Simulation summary

| formula | symmetry | system | functional | remark | result |
|---|---|---|---|---|---|
| In2Al2N3Sb | Pm | - | HSE06 | - | electronic density of states near the Fermi level (within about 0.4 eV) 0.110 states/eV per atom |
| Pb5SnSSe5 | P1 | neutral V(Se) center (site 2 of 5), 36-atom host supercell | HISS+SOC | doubtful: the cells may differ in a second way, such as a distortion that only some of them made, so their differences needn't come from the stated change | theoretical max. energy gap near EF 0.413 eV; theoretical ε(lowest unoccupied) − ε(highest occupied) 0.413 eV |
| VMn3Te8 | - | neutral V-on-Te antisite (next to 3 Mn) in a sheet, 36-atom cell | r²SCAN | doubtful: the moment doesn't fit the electron count, so bands are partly filled on this k-mesh | theoretical ε(lowest unoccupied) − ε(highest occupied) 0.000 eV |
| Ti3V2CN4 | I4mm | neutral v(Ti) center (site 3 of 3), 50-atom host supercell | r2SCAN+D3(BJ)-ATM | - | electronic density of states near the Fermi level (within about 0.4 eV) 0.485 states/eV per atom |
| Co2AlSi | P4/mmm | (110) facet, d_slab = 15.2 Å | SCAN+rVV10 | - | electronic density of states near the Fermi level (within about 0.2 eV) 0.524 states/eV per atom |
| TaW2Mo4 | I4mm | neutral W vacancy (8-fold site), 35-atom cell, from the pure elements | BEEF-vdW | doubtful: it includes the strain energy of another functional's geometry | energy of formation 3.7 eV |
| BaZn3Al4 | P4/mmm | Ge(Al) center, site fraction 1/16 | r2SCAN+D3(BJ)-ATM+SOC | - | electronic density of states near the Fermi level (within about 0.4 eV) 0.312 states/eV per atom |
| SrPtIn2 | P21/m | - | PBEsol | - | unit cell dimension a 4.456 Å; unit cell dimension b 7.887 Å; unit-cell parameter c 5.872 Å; density 8.916 g/cm³; nearest-neighbor distance averaged over all atoms 2.850 Å; avg. distance from Sr to its 13 NNs 3.417 Å |